Calculated properties

Task: estimate the r²SCAN+rVV10 result for triclinic TaMoTcTe6 [#1].
Answer: formation energy -0.36 eV per atom

Task: estimate the DFT (r2SCAN) result for rhombohedral Eu2YbAs2 [#148].
Answer: largest atomic magnetic moment 6.80 μB, saturation magnetization 1.17 T, unsigned degree of spin polarisation at E_F 100 % and lowest energy among non-FM spin configurations, referenced to FM 14 meV per magnetic atom